gas-phase dissociative ionization e⁻ + AsH2(OtBu) → AsH2 + OtBu⁺ (rearranged) + 2 e⁻ by PBE0-D3(BJ)//ωB97X-D3(BJ) (remark: not checked against measurements) → Eth (thermochemical, 0 K) 8.57 eV
P42/nmc ZrO2 containing 6.25 cation% Al, compensating O vacancies on 1.56% and further uncompensated O vacancies on 1.56% of the O sites, stress-free, one quasi-random Zr30Al2O62 cell by DFT-LDA (remark: not checked against measurements) → average ion-clamped dielectric constant ε∞ 5.77
In_Nb defect 0.7 Å beneath the Si-terminated (10-12) surface of NbSi2, In relaxes off the site by rev-vdW-DF2 (remark: this method missed its lab check on pure metals) → In-on-Nb defect formation energy E_f (chemical potentials: gas-phase InH3 − 3/2 H2 for In, elemental solid for Nb) -0.73 eV, ΔE_seg (this site minus the equivalent site at 4.1 Å depth) -2.80 eV
isolated slab with 5 metal-atom layers built from bulk P42/nmc Hf0.5Zr0.5O2 in the (101) orientation, indexed on a 3.6 × 3.6 × 5.2 Å cell, Hf and Zr in alternate planes, in-plane lattice relaxed, with areas as cut, bare by one-shot HSE06 on r²SCAN+rVV10 orbitals and geometries (remark: not checked against measurements; the k-mesh can miss a band edge) → χ (from bulk CBM, face with higher E_vac) 2.51 eV, E_vac − E_CBM(bulk) at the face with the lower vacuum level 2.38 eV